Simulation summary

| compound | case | theory | remark | result |
|---|---|---|---|---|
| the gas-phase dissociative ionization e⁻ + RuO2H → Ru(O)H + O⁺ + 2 e⁻ | - | CCSD(T)//ωB97X-D3(BJ) | not checked against measurements; a large triples correction | thermochemical threshold energy at 0 K 18.91 eV |
| Cu(111) with an adatom | reaction Cu* + HCl(g) + CNCH3(g) → CuCl(CNCH3)(g) + 0.5 H2(g) at the added Cu atom (originally bonded to 3 Cu), cell area 1.37 nm² | rev-vdW-DF2//r2SCAN+rVV10 | not checked against measurements | overall reaction energy per atom removed -1.28 eV |